Computed values

[r2SCAN] IrOsMo in P21/m, No. 11: bulk modulus = 362 GPa
[PBE] Cu3O4 in Fd-3m, No. 227: bulk modulus = 161 GPa
[PBE] ReHfBN in Cmcm, No. 63: bulk modulus = 299 GPa
[r2SCAN+rVV10] SrCrF4 in I4/mcm: bulk modulus = 76 GPa
[r2SCAN] W2Re2Os2BeB2 in Pbcn: bulk modulus = 364 GPa
[PBE] V2MnN3 in R-3m, No. 166: bulk modulus = 305 GPa
[PBE] Al2SiO2N2 in P21/m, No. 11: bulk modulus = 162 GPa
[r2SCAN] TiMnBa2O6 in R3m, No. 160: bulk modulus = 131 GPa